* Yb₃Ge₅ [P6̄2m, no. 189], (112̄1) facet: DFT-r2SCAN (remark: on the first side of (11−21), N next to Yb, H to Ge and Yb) r2SCAN activation energy for dissociation of adsorbed NH₃ 0.83 eV, TS energy for NH₃ bond scission calculated with the r2SCAN meta-GGA -0.157 eV, r2SCAN dissociative adsorption energy of NH₃ (adjacent fragments) -0.96 eV
* Zr₅InPb₃ [P6₃/mcm, no. 193], (101̄0) facet: DFT-r2SCAN (remark: on (10−10), next to Zr) r2SCAN activation energy for dissociation of adsorbed NH₃ 0.76 eV, TS energy for NH₃ bond scission calculated with the r2SCAN meta-GGA -0.255 eV
* Ti8CN7 [Fm-3m], (111) surface: DFT-r2SCAN (remark: on the first side of (111), next to Ti) r2SCAN activation energy for dissociation of adsorbed NH₃ 0.09 eV, TS energy for NH₃ bond scission calculated with the r2SCAN meta-GGA -1.368 eV, r2SCAN dissociative adsorption energy of NH₃ (adjacent fragments) -3.94 eV
* Ca5Sn2Bi [I4/mcm], (001) surface: DFT-r2SCAN (remark: on (001), N next to Ca, H to Bi and Ca) r2SCAN activation energy for dissociation of adsorbed NH₃ 0.92 eV, r2SCAN E_act for surface dissociation of NH₃ (gas-phase initial state) 0.00 eV, TS energy for NH₃ bond scission calculated with the r2SCAN meta-GGA 0.002 eV
* Sc₃InS [Pnma, no. 62], (101) facet: DFT-r2SCAN (remark: on (101), next to Sc) r2SCAN activation energy for dissociation of adsorbed NH₃ 0.66 eV, r2SCAN dissociative adsorption energy of NH₃ (adjacent fragments) -3.10 eV, TS energy for NH₃ bond scission calculated with the r2SCAN meta-GGA -0.473 eV
* Heusler Co₂MnGe, (110) facet: DFT-r2SCAN (remark: on (110), N next to Co and Mn, H to Co) r2SCAN activation energy for dissociation of adsorbed NH₃ 0.90 eV, r2SCAN E_act for surface dissociation of NH₃ (gas-phase initial state) 0.13 eV, TS energy for NH₃ bond scission calculated with the r2SCAN meta-GGA 0.133 eV